With r2SCAN+DMFT at 600 K with a fixed double counting, paramagnetic, we obtain for LiNiN (P-6m2) (double counting: fixed, bands: r2scan, kelvin: 600) a paramagnetic DMFT band gap of 0.0 eV, a ratio of the DMFT effective mass to the band mass of 1.31, a γ$_{DMFT}$ per f.u. of 3.0 mJ/(mol K²), a max. long-lived local moment m$_{z}$ (DMFT, PM phase) of 0.11 Bohr magnetons and a maximum DMFT instantaneous local moment √⟨m_z²⟩ of 1.13 Bohr magnetons. Calculations on K$_{4}$LiBi$_{11}$Fe$_{12}$O$_{38}$ (F$\bar{4}$3m) with r2SCAN+rVV10 yield a maximum local moment m$_{max}$ of 3.74 Bohr magnetons, a magnetization of 0.00 T and an energy gain of the FM state over the most stable alternative spin configuration of -224 meV per magnetic atom. Calculations on V2Fe4BeSi (P4/mmm) with GGA-PBEsol yield a B$_{0}$ of 266 GPa. With r2SCAN fit to orders, we obtain for Ba$_{4}$Sm$_{4}$Zn$_{2}$Ni$_{2}$Mn$_{2}$Fe$_{2}$O$_{21}$ (P$\bar{4}$m2) (transition: Néel) a Néel temperature in the mean-field approximation from a fit to the energies of magnetic configurations of 554 K and a Weiss constant from a fit to ordered spin states of -351 K. With HSE, we obtain for Cr4Se3S3 (Cmc21) a theoretical VBM–CBM gap of 0.9 eV. With r²SCAN, we obtain for KTiCd$_{5}$ (P$\bar{1}$) a mass per unit volume of 6.58 g/cm³, a decomposition energy (negative if stable) of 61 meV per atom, a cohesive energy E$_{c}$ of 1.61 eV atom⁻¹ and a total DOS at the Fermi energy of 0.45 per eV per atom. Calculations on Cu$_{3}$NiO$_{6}$ (R3) with HSE yield a formation energy of -0.4 eV atom⁻¹. With r²SCAN, we obtain for Hf$_{10}$Rh$_{4}$Zn (I4/mmm) a G-modulus of 63 GPa and a Young modulus of 165 GPa. Calculations on Cr5AlC4 (P63/mmc) with r²SCAN yield a formation energy of 0.0 eV atom⁻¹. With r²SCAN, we obtain for CoPt$_{4}$Al$_{3}$ (I4/mmm) a volume of 14 Å3/atom. With r2SCAN+rVV10, we obtain for MgMo$_{2}$Se$_{7}$ (P$\bar{3}$m1) a volume of 23 Å3/atom. With diffusion Monte Carlo on cohesion (with LDA's fixed nodes, against r2SCAN), we obtain for Ba2Ca2Sb2O (I4/mmm) a diffusion Monte Carlo correction to the cohesive energy of -0.12 eV atom⁻¹.